Calculated properties

TASK on r2SCAN geometries gives β-Ga$_2$O$_3$:Ce (C2/m) with [Ce] = 3.2×10²¹ cm⁻³ (8.33% of the Ga sites) (neutral dopant in a periodic supercell, site coordinated by 6 O, undoped r2SCAN lattice parameters, without SOC) (remark: not checked against measurements; dopant states pin the Fermi level, so the carrier count is an estimate; the valence band edge is ill-defined) a mean energy of the second-lowest majority-spin Ce f level in the conduction band (above the valence band edge) of 5.90 eV, a bottom of the second-lowest majority-spin Ce f level in the conduction band (above the valence band edge) of 5.55 eV, a top of the second-lowest majority-spin Ce f level in the conduction band (above the valence band edge) of 6.18 eV, a filling of the second-lowest majority-spin Ce f level in the conduction band of 0.0 % and a share on Ce of the second-lowest majority-spin Ce f level in the conduction band of 95 %.
r2SCAN predicts that the β polymorph of Ga$_2$O$_3$ (C2/m) with 9.5×10²⁰ cerium atoms per cm³ in place of 2.5% of its gallium atoms (neutral dopant in a periodic supercell, site coordinated by 6 O, undoped r2SCAN lattice parameters, without SOC) (remark: not checked against measurements; dopant states pin the Fermi level, so the carrier count is an estimate) has a mean energy of the second-lowest majority-spin Ce f level in the conduction band (above the valence band edge) of 5.03 eV, a bottom of the second-lowest majority-spin Ce f level in the conduction band (above the valence band edge) of 4.73 eV, a top of the second-lowest majority-spin Ce f level in the conduction band (above the valence band edge) of 5.28 eV, a filling of the second-lowest majority-spin Ce f level in the conduction band of 0.0 % and a share on Ce of the second-lowest majority-spin Ce f level in the conduction band of 90 %.